Crystal  Symmetry  Method  Remark  Formation energy referenced to the Cm phases of InAlSe$_2$ and InGaSe$_2$ [meV/atom]
In2AlGaSe4  Cm  rSCAN  doubtful: it includes the strain energy of another functional's geometry  1.482